Formula; Symmetry; Case; Theory; Remark; Result
indium bismuth telluride (In₂BiTe); R3̄m; -; r2SCAN+rVV10; -; density of states at the Fermi level with spin-orbit coupling 0.34 per eV per atom
vanadium molybdenum boride (VMoB₃); Cmcm; -; DFT-r2SCAN; -; "average Bader charge of V 1.32 e; average Bader charge of Mo 0.71 e; average Bader charge of B -0.68 e"
niobium vanadium oxide (NbVO₄); P2₁/c; -; DFT-HSE06; -; calculated E_g (direct) 2.11 eV
copper gold germanide (CuAu₈Ge₂); C2/m; -; DFT-r2SCAN; -; "Cu–Au nearest-neighbor distance 2.63 angstrom; Au–Ge nearest-neighbor distance 2.71 angstrom"
FrAmCl3; I4/mcm; -; r2SCAN+rVV10 shifted to the HSE06 gap; -; "calculated onset–gap separation (E_onset − E_gap) 0.43 eV; photon energy at which the direct absorption coefficient reaches 10 μm⁻¹ 2.73 eV; α at 589 nm (direct transitions only) 0.35 per μm; limiting efficiency of a 0.5-micrometre-thick solar cell based on the direct absorption spectrum 15.1 %"
strontium magnesium tin selenide (SrMgSnSe₄); Fdd2; 119Sn Mössbauer parameters; r2SCAN+rVV10; -; site-averaged isomer shift δ_IS (CaSnO₃ or SnO₂ reference) 1.56 mm/s
La-Co-Sn compound La₅CoSn; P4/mmm; -; DFT-r2SCAN; -; crystallographic density D_x 6.86 g/cm^3
potassium gold selenide (KAuSe₅); Ibam; -; r2SCAN+rVV10; -; "K 3p orbital occupancy per atom 6.0; band center ε_3p − E_VBM of occupied K states -13.26 eV; Au 5d orbital occupancy per atom 9.6; band center ε_5d − E_VBM of occupied Au states -2.97 eV; Se 4p orbital occupancy per atom 4.3; band center ε_4p − E_VBM of occupied Se states -2.76 eV"
FeAlW2O8; P-1; -; r2SCAN+U; -; cell volume per atom 10.4 Å³ per atom
BaPdPtSn2; P4/nmm; -; DFT-r2SCAN; -; "Drude plasma frequency 4.02 eV; RMS Fermi velocity 5.40 ×10⁵ m/s; λ × ρ_0 18.0 ×10⁻¹⁶ Ω m²; minimum unscreened plasma frequency 2.95 eV; ω_p,max 4.46 eV; best-axis ρλ 14.2 ×10⁻¹⁶ Ω m²"
Ta-Nb-Co compound Ta₄Nb₃Co₆; R3̄m; -; DFT-r2SCAN; -; "highest spin moment in any atom-centred sphere 1.05 μB; min E(other magnetic orders) − min E(altermagnetic orders) -0.1 meV per magnetic atom"
Tl₂BeGeTe₄; I4̄2m; -; r2SCAN+rVV10; -; "E_hull 19 meV atom⁻¹; cohesive energy 3.12 eV atom⁻¹; crystallographic density D_x 7.04 g/cm^3; E_form (SOC) -0.245 eV atom⁻¹"
copper rhodium fluoride (CuRh₂F₁₁); Iba2; -; r2SCAN+rVV10; -; "pressure coefficient of the band gap dE_g/dP -26.8 meV/GPa; calculated volume deformation potential of the band gap a_V 0.53 eV; calculated derivative of the smallest direct gap with respect to ln V 0.58 eV; d(log moment)/d(log volume) 0.02; bulk modulus 19.7 GPa"
sodium cerium copper chloride (Na₂CeCuCl₈); P1̄; -; r2SCAN+U+rVV10; -; "magnitude of C_Q(Cu) 73.9 MHz; highest nuclear quadrupole resonance frequency of copper 37.0 MHz"
Pr2Co2SiC; Immm; -; DFT-r2SCAN; -; "ratio of absorption cross-section to particle volume for a small sphere suspended in water at wavelengths of 400 to 700 nm 20 μm²/μm³; ratio of absorption cross-section to particle volume for a small sphere suspended in water at wavelengths of 700 to 1350 nm 4.8 μm²/μm³"
Hf2TiTe4; C2/m; -; r2SCAN+rVV10; metallic, and in good metals electrons carry most of the heat; "B/G 1.49; longitudinal speed of sound 3.65 km s⁻¹; transverse sound velocity 2.17 km s⁻¹; Debye sound velocity v_D 2.40 km s⁻¹; Θ_D 242 K; minimal lattice thermal conductivity (k_min) 0.51 W m-1 K-1"